r2SCAN-L run on MoWTi2S8 in Pmm2, neutral sulfur monovacancy (next to 2 Mo and 1 Ti), 24-atom cell, from the pure elements (remark: doubtful: it includes the strain energy of another functional's geometry) finished: E_form = 2.18 eV
DFT-PBEsol run on Nb5Ta3As3P5 in Cm, neutral hydrogen in an interstitial position, 32-atom cell, from the pure elements finished: E_form = -0.25 eV
DFT-r2SCAN run on In4ZnCdO8 in C2/m, neutral oxygen monovacancy (next to 3 In and 1 Zn), 28-atom cell, from the pure elements finished: E_form = 3.81 eV
optB88-vdW run on Sr4LiB3N6 in Im-3m, neutral strontium monovacancy, 28-atom cell, from the pure elements (remark: doubtful: it includes the strain energy of another functional's geometry) finished: E_form = 6.55 eV
DFT-r2SCAN run on NbTa2HfC4 in Pmm2, neutral niobium monovacancy, 32-atom cell, from the pure elements (remark: doubtful) finished: E_form = 4.68 eV
DFT-r2SCAN run on ZnMgSiO4 in C2/m, neutral silicon monovacancy, 28-atom cell, from the pure elements finished: E_form = 13.56 eV
DFT (LDA) run on PbSe (lead(II) selenide) in P-3m1, neutral selenium antisite on the lead site, 36-atom cell, Pb-rich (remark: doubtful: the cell's symmetry or starting geometry may have kept it from a lower structure) finished: E_form = 3.17 eV
DFT-HSE06 run on AgAu3 in Cmmm, neutral silver self-interstitial, 32-atom cell, Au-rich (remark: doubtful: it includes the strain energy of another functional's geometry) finished: E_form = 3.98 eV
rVV10 run on Pt4SSe4Te3 in Pm, neutral platinum monovacancy (site 3 of 4), 24-atom cell, from the pure elements (remark: doubtful: this method may have relaxed the cell to another structure than the given one) finished: E_form = 2.37 eV
DFT-r2SCAN run on Cu2ZnGeS3Te in Cm, neutral Zn-on-Te antisite, 32-atom cell, from the pure elements finished: E_form = 1.71 eV
SevenNet-l3i5+D3(BJ) (machine-learned potential) run on Cd6SSe5 in P31m, neutral sulfur antisite on the selenium site (site 1 of 2), 36-atom cell, from the pure elements finished: E_form = -0.24 eV
vdW-DF2 run on MnTi2Ba3O9 in P-3m1, neutral titanium antisite on the barium site (site 1 of 2), 45-atom cell, from the pure elements (remark: doubtful: it includes the strain energy of another functional's geometry) finished: E_form = 3.56 eV
r2SCAN+SOC run on Ti3Ta5C8 in C222, neutral titanium antisite on the tantalum site (site 2 of 4), 32-atom cell, from the pure elements (remark: doubtful: it includes the strain energy of another functional's geometry) finished: E_form = -0.69 eV
PET-OMat-S (machine-learned potential) run on Cu2La2P3 in P-1, neutral lanthanum monovacancy (10-fold site), 28-atom cell, from the pure elements finished: E_form = 4.64 eV
DFT-PBEsol run on Sr2H3B5O11 in C2, neutral hydrogen monovacancy (1-fold site), 42-atom cell, from the pure elements (remark: doubtful: the cell isn't fully relaxed) finished: E_form = 3.29 eV
DFT-HSE06 run on GaInSc4N2 in P-6m2, neutral nitrogen self-interstitial, 32-atom cell, from the pure elements (remark: doubtful: it includes the strain energy of another functional's geometry) finished: E_form = -0.67 eV